Simulation summary

Calculations on glassy Al-Si-O (cation ratio Al:Si = 61:39) with HSE06 (remark: a learned potential made the glass) yield a calculated bandgap with tail states of 5.639 eV.
With r2SCAN+rVV10, we obtain for amorphous ZrSiO4 (remark: a learned potential made the glass) a mean Z*_O of -2.08 e, a mean Z*_Si of 3.53 e and a mean Z*_Zr of 4.78 e.
Calculations on glassy Zn-Si-In-O (cation ratio Zn:Si:In = 49:30:21) with r2SCAN+rVV10 (remark: a learned potential made the glass; this method failed its lab check; its conductivities tend to be low) yield a κAF(600 K) of 0.734 W/mK.
With r2SCAN+rVV10, we obtain for glassy silicon-selenium (15 at.% Si and 85 at.% Se) (remark: a learned potential made the glass; this method failed its lab check; its conductivities tend to be low) a κAF(300 K) of 0.125 W/mK and a thermal diffusivity D at T = 300 K of 0.102 mm²/s.